## orthorhombic Hf3GeO8 (Pmm2), under 12 GPa pressure
PBEsol results
length of lattice vector a: 3.443 Å
b: 6.900 Å
c-axis lattice parameter: 5.102 Å
density: 10.09 g cm⁻³
⟨dNN⟩: 1.939 Å
minimum first-shell distance around Ge: 1.835 Å

## monoclinic Zr4AgCu (C2/m), (010) biaxial strain, ε = +0.75%
r2SCAN results
V/N: 21 Å³ per atom

## cubic K2SeBr6 (Fm-3m), +2% axial strain along [111] at fixed cross-section
r2SCAN results
remark: doubtful
effective mass of electrons: 0.38 m0

## SrAl2TiO6 (P4/mmm), on the lattice of SrAl2ZrO6
PBEsol results
effective mass of electrons: 0.90 m0

## SbSBr, free-standing 2D crystal
HSEsol results
valence band maximum below the vacuum level: 6.3 eV

## tetragonal Cu2InGaTe4 (I-4)
PET-OMAD-S (machine-learned potential) results
V/N: 28 Å³ per atom

## TaNb2Te6, free-standing 2D crystal
PBEsol results
calculated energy band gap: 0.0 eV

## tetragonal ordered Nb0.5Ta0.5C (P4/mmm)
LDA results
Debye temperature from elastic wave velocities: 701.3 K

## hexagonal Fe2Pb (P6_3/mmc)
LDA results
magnetic moment per atom: 1.5 μB per atom

## tetragonal Ag2CuAl2 (I4/mmm)
revPBE results
calculated energy band gap: 0.0 eV

## orthorhombic CsPbCl3 (Amm2)
optB86b-vdW results
remark: doubtful: it includes the strain energy of another functional's geometry
E_f: -1.7 eV atom⁻¹

## dhcp Pd, initial space group P63/mmc
PW91 results
DOS within ~0.2 eV of EF: 2.246 states/eV per atom
mean Fermi speed: 2.203 10⁵ m/s
shear modulus (VRH average): 39.84 GPa
Hill-averaged Young's modulus: 111.1 GPa
energy relative to fcc: 14.36 meV atom⁻¹
expt.: Pd (Fm-3m): Young's modulus 124 GPa (298 K); Pd (fcc, Fm-3m): shear modulus 50 GPa (293 K)

## orthorhombic SnBi2Se4 (Cccm)
LDA results
remark: doubtful: it includes the strain energy of another functional's geometry
E_f: -0.3 eV atom⁻¹

## monoclinic In2Al2NAs3 (Pm), +2.4% axial strain along [100] at fixed cross-section
SevenNet-0 (machine-learned potential) results
strain-induced change in total energy: 2.865 meV atom⁻¹
stress along the uniaxial loading direction (positive for tension): 1.751 GPa

## tetragonal InGa2PAs2 (I-4m2)
PBEsol results
E_f: -0.3 eV atom⁻¹

## trigonal CaSnPbCl6 (P312)
PBEsol results
harmonic average of the effective mass of holes over crystal directions: 0.847 m0

## PtBi2 (P31m), -1.5% biaxial strain in the (0001) plane
PBEsol results
remark: doubtful
strain-induced change in total energy: 4.299 meV atom⁻¹

## tetragonal LiMg6InO8 (P4/mmm)
PBE results
effective mass of electrons: 0.38 m0

## hexagonal ordered Si0.5Sn0.5 (P6_3mc)
LDA results
remark: without LO-TO splitting
highest-frequency Γ mode without LO–TO splitting: 350 cm⁻¹

## cubic LaAlO3 (Pm-3m), -0.8% axial strain in the [111] direction
SCAN results
strain-induced change in total energy: 0.739 meV atom⁻¹
stress along the uniaxial loading direction (positive for tension): -3.257 GPa

## trigonal Ge2InSbTe5 (P3m1), -1.6% axial strain in the [1-100] direction
rVV10 results
DOS within ~0.2 eV of EF: 0.342 states/eV per atom
strain-induced change in total energy: 1.159 meV atom⁻¹
stress along the uniaxial loading direction (positive for tension): -0.684 GPa

## B1-MoN (Fm-3m)
optB88-vdW results
DOS within ~0.2 eV of EF: 0.894 states/eV per atom
mean Fermi speed: 5.643 10⁵ m/s
structural energy difference relative to the P63mc form: 395.5 meV atom⁻¹

## monoclinic Cu2Sc2S3Se (C2), -1% axial strain in the [100] direction
PBEsol results
remark: doubtful
stress along the uniaxial loading direction (positive for tension): -0.280 GPa

## tetragonal TlNiSb2 (P-4m2)
PBEsol results
V/N: 28 Å³ per atom